DFT results

1. Rb2Al2PbSn (#99), +2.25% shear deformation between [110] and [001]: PBEsol strain-induced change in total energy 0.475 meV per atom, shearing stress (τ) 0.206 GPa
2. C4H10N2O2 (#62), (100) in-plane biaxial strain of +1.6%, no out-of-plane cell relaxation: HSE06+D3 average electron effective mass 2.27 m0
3. ordered Mg0.25Zn0.75Se (#215), at the lattice parameters of MgZn3Po4: TASK average electron effective mass 0.18 m0
4. TiPtSe2Te2 (#156), +3% uniaxial deformation along [1-100], cell otherwise fixed: r²SCAN+D3(BJ) nearest-neighbor distance averaged over all atoms 2.615 Å, minimum first-shell distance around Ti 2.565 Å, longest Ti–neighbour distance in the first coordination sphere 2.830 Å
5. ScCoC2 (Amm2): WC DOS within ~0.2 eV of EF 0.392 states/eV per atom
6. Co7Ag (#42): r²SCAN-L total magnetic moment per atom 1.45 Bohr magnetons per atom
7. stannite-type Cu2MnSnS4, uniaxial strain ε = -0.5% along [001]: PBEsol calculated band gap 0.00 eV [observed: unstrained Cu2MnSnS4 (stannite, I-42m): band gap = 1.59 eV (direct)]
8. Ag2CdSnTe4 (#121): PBEsol GH 13.21 GPa, isotropic Young's modulus in the Voigt–Reuss–Hill (VRH) scheme 36.06 GPa, single-crystal elastic constant C11 55.36 GPa, single-crystal elastic constant C12 39.32 GPa, single-crystal elastic constant C13 39.32 GPa, single-crystal elastic constant C33 55.11 GPa
9. CdMg3O4 (R-3m): RPA@r²SCAN formation enthalpy -2.57 eV per atom
10. MnAl6 (#63): vdW-DF-cx DOS within ~0.4 eV of EF 0.332 states/eV per atom
11. AgNi3Cu2 (#164): HSEsol (remark: doubtful: the cell isn't fully relaxed) DOS within ~0.4 eV of EF 0.302 states/eV per atom, spin polarization near the Fermi level -19.81 %, maximum site-projected spin moment 0.928 μ_B
12. Ir5Cu2Ni (#166): MACE-MPA-0 (machine-learned potential) (remark: without LO-TO splitting) highest-frequency Γ mode without LO–TO splitting 237 cm⁻¹
13. Cr2SnC (#160): HSE06 total magnetic moment per atom 1.50 Bohr magnetons per atom
14. La3Tl4Sn2 (C2/m): PET-OMat-S (machine-learned potential) lowest optical-branch frequency at the BZ center (negative for an imaginary mode) 25.13 cm⁻¹
15. cubic Na3SbSe4, P = 1.5 GPa: PBEsol lowest optical-branch frequency at the BZ center (negative for an imaginary mode) 61.34 cm⁻¹, optical birefringence (extraordinary minus ordinary) 0.000
16. CaLaPt2Ni6B2 (P6/mmm), -1% biaxial strain in the (0001) plane: r2SCAN reflectivity at 589 nm 55.07 %, n(589 nm) 3.147, extinction coefficient κ (λ = 589 nm) 3.289, n(193 nm) 1.360, extinction coefficient κ (λ = 193 nm) 1.824
17. CuAl2-type FeGe2, +3% uniaxial deformation along [100], cell otherwise fixed: r2SCAN nearest-neighbor distance averaged over all atoms 2.531 Å, minimum first-shell distance around Fe 2.454 Å, longest Fe–neighbour distance in the first coordination sphere 2.600 Å
18. La6CuAuAl6Si4 (#189), (0001) in-plane biaxial strain of +4.5%: vdW-DF-cx DOS within ~0.4 eV of EF 0.502 states/eV per atom
19. AlSe2 (Pa-3): HSE06+D3(BJ) DOS within ~0.4 eV of EF 0.514 states/eV per atom
20. Hg2PoTe (#123), uniaxial strain ε = +2% along [110]: PBEsol lowest optical-branch frequency at the BZ center (negative for an imaginary mode) 15.39 cm⁻¹
21. ordered Mg0.5Zn0.5O (#8), (001) in-plane biaxial strain of +1.6%, no out-of-plane cell relaxation: PBEsol (remark: doubtful) harmonic average of the effective mass of holes over crystal directions 0.864 m0
22. MgBeSe2 (I-42d): r2SCAN average electron effective mass 0.38 m0
23. BaCaCo2Si2 (#99): MACE-MPA-0 (machine-learned potential) (remark: doubtful: it relaxed to a cell whose proportions differ from the given one's by over 8%) lowest optical-branch frequency at the BZ center (negative for an imaginary mode) 81.37 cm⁻¹
24. BaSrRhGe (#160), (0001) in-plane biaxial strain of -3%: PET-OMat-S (machine-learned potential) strain-induced change in total energy 14.62 meV per atom, ⟨σ∥⟩ (tension positive) -2.431 GPa